DFT results

| crystal | space group | system | theory | result |
|---|---|---|---|---|
| GeSi3 | Cm | +1.5% [100] uniaxial strain, lateral dimensions fixed | PBEsol | average distance from each atom to its closest neighbor 2.378 Å; distance from silicon to the closest atom in its first coordination shell 2.359 Å; d_max from Si to its first coordination shell 2.439 Å |
| ZrSSe | - | free-standing 2D crystal | PBEsol | average distance from each atom to its closest neighbor 2.580 Å; height difference Δz between the highest and lowest atoms 3.219 Å; lattice parameter a 3.687 Å; b-axis lattice constant 6.378 Å; avg. NN distance at the Zr site (6 neighbors) 2.613 Å |
| CaBr2 (calcium dibromide) | Pnnm | lattice fixed to that of CaCl2 | PBEsol | average distance from each atom to its closest neighbor 2.760 Å; avg. NN distance at the Br site (3 neighbors) 2.768 Å |
| WS2 (tungsten(IV) sulfide) | - | free-standing 2D crystal, biaxially strained in plane by +0.5% | PBEsol | average distance from each atom to its closest neighbor 2.403 Å; height difference Δz between the highest and lowest atoms 3.124 Å; distance from tungsten to the closest atom in its first coordination shell 2.403 Å; d_max from W to its first coordination shell 2.403 Å |
| KH2PO3Te | Cm | +2.4% [010] uniaxial strain, lateral dimensions fixed | r²SCAN | average distance from each atom to its closest neighbor 1.551 Å; distance from hydrogen to the closest atom in its first coordination shell 1.013 Å; d_max from H to its first coordination shell 1.013 Å |
| B2 ZnAu | Pm-3m | on the lattice of TiAu | PBEsol | average distance from each atom to its closest neighbor 2.796 Å; avg. NN distance at the Zn site (8 neighbors) 2.796 Å |
| GeBi2STe3 | - | free-standing 2D crystal, uniaxially strained in-plane by +3%, normal to a shortest lattice vector | LDA | average distance from each atom to its closest neighbor 2.887 Å; height difference Δz between the highest and lowest atoms 10.38 Å; distance from germanium to the closest atom in its first coordination shell 2.779 Å; d_max from Ge to its first coordination shell 3.026 Å; lateral strain ε_lat (in-plane) -0.680 % |
| WSe2 (tungsten(IV) selenide) | - | free-standing 2D crystal, lattice fixed to that of TiSe2 | PBEsol | average distance from each atom to its closest neighbor 2.559 Å; height difference Δz between the highest and lowest atoms 3.198 Å; avg. NN distance at the W site (6 neighbors) 2.559 Å |
| MnFe3Pd2Pt2 | P4mm | -3.6% uniaxial strain along [001], other dimensions held | PBE | average distance from each atom to its closest neighbor 2.645 Å; distance from palladium to the closest atom in its first coordination shell 2.630 Å; d_max from Pd to its first coordination shell 2.756 Å |
| BiLaRb | I4/mmm | lattice fixed to that of KLaBi | PBE | average distance from each atom to its closest neighbor 3.502 Å; avg. NN distance at the Rb site (13 neighbors) 4.174 Å |
| CuIn | P4/mmm | on the lattice of AgIn | PBE | average distance from each atom to its closest neighbor 3.077 Å; avg. NN distance at the Cu site (12 neighbors) 3.104 Å |
| NbLiNCl | P-6m2 | (0001) in-plane biaxial strain of +2.4%, no out-of-plane cell relaxation | PBE+D3(BJ) | average distance from each atom to its closest neighbor 2.259 Å; distance from chlorine to the closest atom in its first coordination shell 2.576 Å; d_max from Cl to its first coordination shell 2.576 Å |
| ZnHg2Pd | Pmm2 | (001) in-plane biaxial strain of +3%, no out-of-plane cell relaxation | PBEsol | average distance from each atom to its closest neighbor 2.799 Å; distance from mercury to the closest atom in its first coordination shell 2.832 Å; d_max from Hg to its first coordination shell 3.178 Å |
| Sn2STe | P4/mmm | lattice fixed to that of Pb2STe | r²SCAN | average distance from each atom to its closest neighbor 3.144 Å; avg. NN distance at the Sn site (6 neighbors) 3.145 Å |
| NiPd3Si8 | Cmmm | lattice fixed to that of Co3NiSi8 | LDA | average distance from each atom to its closest neighbor 2.244 Å; avg. NN distance at the Pd site (8 neighbors) 2.319 Å |
| Ti3HfSi4 | Pm | (001) in-plane biaxial strain of +2%, no out-of-plane cell relaxation | r²SCAN | average distance from each atom to its closest neighbor 2.538 Å; distance from titanium to the closest atom in its first coordination shell 2.596 Å; d_max from Ti to its first coordination shell 2.842 Å |
| HfZrO4 (hafnium zirconate) | Pmmn | +3% [010] uniaxial strain, lateral dimensions fixed | PBE | average distance from each atom to its closest neighbor 2.084 Å; distance from zirconium to the closest atom in its first coordination shell 2.075 Å; d_max from Zr to its first coordination shell 2.104 Å |
| InI (indium monoiodide) | - | free-standing 2D crystal | PBEsol | average distance from each atom to its closest neighbor 3.165 Å; height difference Δz between the highest and lowest atoms 3.478 Å; lattice parameter a 4.767 Å; avg. NN distance at the In site (5 neighbors) 3.341 Å |
| TiHfN | Cmmm | +2.4% [010] uniaxial strain, lateral dimensions fixed | PBEsol | average distance from each atom to its closest neighbor 2.134 Å; distance from titanium to the closest atom in its first coordination shell 2.082 Å; d_max from Ti to its first coordination shell 2.100 Å |
| Ni2TeSe | P-6m2 | on the lattice of Cu2TeSe | PBE | average distance from each atom to its closest neighbor 2.668 Å; avg. NN distance at the Ni site (8 neighbors) 2.694 Å |
| Ti4C3 | R3m | +2% [0001] uniaxial strain, lateral dimensions fixed | PBEsol | average distance from each atom to its closest neighbor 2.087 Å; distance from carbon to the closest atom in its first coordination shell 2.049 Å; d_max from C to its first coordination shell 2.229 Å |
| AlInPSb | R3m | lattice fixed to that of InAlAsSb | PBEsol | average distance from each atom to its closest neighbor 2.525 Å; avg. NN distance at the P site (4 neighbors) 2.576 Å |
| AlN (aluminium nitride) | - | free-standing 2D crystal, uniaxial strain of +0.8% parallel to the shortest primitive vector | PBEsol | average distance from each atom to its closest neighbor 1.801 Å; height difference Δz between the highest and lowest atoms 0.000 Å; distance from nitrogen to the closest atom in its first coordination shell 1.801 Å; d_max from N to its first coordination shell 1.804 Å; lateral strain ε_lat (in-plane) -0.383 % |
| Mo2Ti2ZrN5 | C2/m | (001) in-plane biaxial strain of -3%, no out-of-plane cell relaxation | PBE | average distance from each atom to its closest neighbor 2.059 Å; distance from molybdenum to the closest atom in its first coordination shell 2.058 Å; d_max from Mo to its first coordination shell 2.295 Å |